Calculated properties

## conversion of adsorbed MoO₂Br₂ and adsorbed SiH₃ into adsorbed MoO₂Br and adsorbed SiH₃Br on Si-terminated tetragonal MoSi₂(112)
rev-vdW-DF2 results
Mo-Br distance in the transition state (breaking bond): 2.79 Å
Br-Si distance in the transition state (forming bond): 2.68 Å
magnitude of the transition state's imaginary frequency (rigid slab): 149 cm-1
net Bader charge on the adsorbate in the transition state: -1.67 e
zero-point correction to the forward barrier: 0.00 eV

## transfer of one bromine atom from adsorbed MoOBr₂ to the Mo/N-terminated β-Mo₂N(001) surface to leave adsorbed MoOBr
rev-vdW-DF2 results
Mo-Br distance in the transition state (breaking bond): 3.22 Å
magnitude of the transition state's imaginary frequency (rigid slab): 70 cm-1
net Bader charge on the adsorbate in the transition state: -1.02 e
zero-point correction to the forward barrier: -0.01 eV

## the reaction MoO2Br2* + BH2* → MoO2Br* + BH2Br* on Mo(110)
rev-vdW-DF2 results
Mo-Br distance in the transition state (breaking bond): 3.62 Å
Br-B distance in the transition state (forming bond): 2.26 Å
magnitude of the transition state's imaginary frequency (rigid slab): 68 cm-1
net Bader charge on the adsorbate in the transition state: -2.92 e
zero-point correction to the forward barrier: 0.00 eV